Within r2SCAN, trigonal Sc₄ZrN₂ [P3m1] is found to have a density of 4.19 g/cm³, an energy above competing phases of 25 meV/atom, a cohesive energy of 5.72 eV/atom and a states at Fermi level of 0.57 per eV per atom.
Within r2SCAN, Na4SrLa3Ta2V6O24 [P1] is found to have a density of 5.99 g/cm³, an energy above competing phases of 19 meV/atom, a cohesive energy of 6.22 eV/atom and a states at Fermi level of 0.09 per eV per atom.
Within r²SCAN+rVV10, ScIn3Se6 [R-3m] is found to have a density of 5.75 g/cm³, an energy above competing phases of 120 meV/atom, a cohesive energy of 3.72 eV/atom and a states at Fermi level of 0.26 per eV per atom.
ZrAsP [P4/nmm] was studied in r²SCAN+rVV10, where its density equals 6.01 g/cm³, its cohesive energy equals 5.19 eV/atom and its states at Fermi level equals 0.281 per eV per atom.
Within r²SCAN+U, tetragonal CoGaNbO₆ [P4₂nm] is found to have a density of 5.79 g/cm³ and an energy above competing phases of 123 meV/atom.
Within r²SCAN+rVV10, triclinic MgWMo₂Se₆ [P1̄] is found to have a density of 7.11 g/cm³, an energy above competing phases of 117 meV/atom, a cohesive energy of 4.57 eV/atom and a states at Fermi level of 0.19 per eV per atom.
Within r2SCAN, Mg2Rh5ZnB2 [P4/mbm] is found to have a density of 8.53 g/cm³, an energy above competing phases of -74 meV/atom, a cohesive energy of 5.08 eV/atom and a states at Fermi level of 0.30 per eV per atom.
Within r²SCAN+rVV10, monoclinic Y₂RuO₆ [C2/c] is found to have a density of 5.52 g/cm³, an energy above competing phases of 21 meV/atom and a cohesive energy of 6.27 eV/atom.